r²SCAN+U ΔSCF, scaled to measurement run on HOY (space group Pnma) finished: estimated energy of the first Ce³⁺ 4f–5d absorption band = 2.48 eV
r2SCAN run on Mg₃N₄Ti₂ (space group P3̄m1) finished: atomic volume = 11.0 A^3/atom
r2SCAN run on B20-type GeMn(100) finished: γ_surf = 1.01 J/m2
PBEsol run on AlCa₂La₂Si₃ (space group Imm2) finished: mass density = 3.93 g/cm3, decomposition energy ΔE_d (compound minus competing phases) = 44 meV/atom, total density of states (TDOS) at E_F = 0.48 per eV per atom
r2SCAN run on Pt₈Sb(301) (space group I4/mmm) finished: work function Φ = 5.47 eV
r2SCAN run on Au₂BiGa₂Mg₃Pt₄ (space group I4/mmm) finished: atomic volume = 17.1 A^3/atom
r2SCAN run on Ni₁₃Ta₃Te₂Ti₂ (space group P4̄m2) finished: mass density = 9.60 g/cm3, decomposition energy ΔE_d (compound minus competing phases) = 62 meV/atom, cohesive energy (E_coh) = 5.28 eV/atom, total density of states (TDOS) at E_F = 0.45 per eV per atom
r2SCAN run on SrCa2Ga2Si2 (space group Immm) finished: mass density = 3.52 g/cm3, decomposition energy ΔE_d (compound minus competing phases) = -3 meV/atom, cohesive energy (E_coh) = 3.61 eV/atom, total density of states (TDOS) at E_F = 0.23 per eV per atom
r²SCAN+D4 run on Al₂GeSiTe₂ (space group P3̄m1) finished: mass density = 4.08 g/cm3, decomposition energy ΔE_d (compound minus competing phases) = 3 meV/atom
HSE06 run on Al₃BaLiN₄ (space group Cm) finished: calculated direct band gap = 3.21 eV
r2SCAN run on Cu₂GeSe₂Te (space group Imm2) finished: magnetic moment = 0.00 Bohr magnetons per atom
r²SCAN+rVV10 run on rock-salt SbTm finished: shear modulus of elasticity = 45 GPa, elastic modulus (E) = 111 GPa
r²SCAN, with faces that a learned potential relaxed and DFT didn't run on SSeZr₄ (space group P4mm) finished: E_form of a 5 nm particle from MLFF-relaxed slabs not re-relaxed in DFT = -0.868 eV/atom
HSE06 run on Li2WO4 (space group R-3) finished: calculated direct band gap = 6.82 eV, calculated band gap with SOC = 6.74 eV; vs experiment: optical gap = 3.5 eV (indirect allowed Tauc fit, UV-Vis Kubelka-Munk Tauc plot)
r²SCAN+rVV10 run on Al₂AsGa₃O₁₀ (space group R3̄) finished: K_0 = 147 GPa
r²SCAN+rVV10 run on I₄Nb₄Se₉ (space group P4/nmm) finished: ΔH_f = -0.68 eV/atom